Computed values

When platinum digermanide (PtGe2) in Pnnm is calculated with DFT-r2SCAN, the R at λ = 450 nm is 49 %, the R at λ = 550 nm is 43 %, the R at λ = 633 nm is 41 % and the R at λ = 650 nm is 40 %.

We ran r2SCAN+rVV10 on ZnNiTe in R3m and found that its R at λ = 450 nm is 31 %, its R at λ = 550 nm is 45 %, its R at λ = 633 nm is 50 % and its R at λ = 650 nm is 51 %.

We ran r2SCAN+rVV10 on KRh2Se4 in P2/m and found that its R at λ = 450 nm is 40 %, its R at λ = 550 nm is 37 %, its R at λ = 633 nm is 36 % and its R at λ = 650 nm is 36 %.

We ran DFT-r2SCAN on Ba2ZnGa4Ge3 in P-4m2 and found that its R at λ = 450 nm is 58 %, its R at λ = 550 nm is 58 %, its R at λ = 633 nm is 60 % and its R at λ = 650 nm is 61 %.

We ran DFT-r2SCAN on CaYPdAg in F-43m and found that its R at λ = 450 nm is 33 %, its R at λ = 550 nm is 55 %, its R at λ = 633 nm is 62 % and its R at λ = 650 nm is 63 %.

We ran DFT-r2SCAN on NiRh4CuAl2 in P4/mmm and found that its R at λ = 450 nm is 56 %, its R at λ = 550 nm is 60 %, its R at λ = 633 nm is 60 % and its R at λ = 650 nm is 59 %.

When Rh3InGa2 in P4/mmm is calculated with DFT-r2SCAN, the R at λ = 450 nm is 47 %, the R at λ = 550 nm is 48 %, the R at λ = 633 nm is 49 % and the R at λ = 650 nm is 50 %.

When Co2InGa in P4/mmm is calculated with DFT-r2SCAN, the R at λ = 450 nm is 44 %, the R at λ = 550 nm is 45 %, the R at λ = 633 nm is 49 % and the R at λ = 650 nm is 51 %.

When Ca2Cu4GaSi3 in P-4m2 is calculated with DFT-r2SCAN, the R at λ = 450 nm is 39 %, the R at λ = 550 nm is 57 %, the R at λ = 633 nm is 58 % and the R at λ = 650 nm is 59 %.

We ran r2SCAN+rVV10 on Ti2CBi in Pmmn and found that its R at λ = 450 nm is 48 %, its R at λ = 550 nm is 48 %, its R at λ = 633 nm is 46 % and its R at λ = 650 nm is 47 %.

When YRuCu in Cmcm is calculated with DFT-r2SCAN, the R at λ = 450 nm is 57 %, the R at λ = 550 nm is 57 %, the R at λ = 633 nm is 60 % and the R at λ = 650 nm is 61 %.

We ran DFT-r2SCAN on Hf2TiAl3 in P63/mmc and found that its R at λ = 450 nm is 54 %, its R at λ = 550 nm is 50 %, its R at λ = 633 nm is 55 % and its R at λ = 650 nm is 56 %.